Calculated properties

rhombohedral ZnBi2Te (space group R3m), at the lattice parameters of ZnSb2Te
functional: rev-vdW-DF2
calculated band-gap energy: 0.0 eV

orthorhombic Li3Ti3Ir3SnSi2 (space group Imm2), under biaxial strain of +1.5% in the (100) plane
functional: PET-OMAD-S (machine-learned potential)
strain energy: 5.648 meV per atom
mean in-plane stress (negative in compression): 4.284 GPa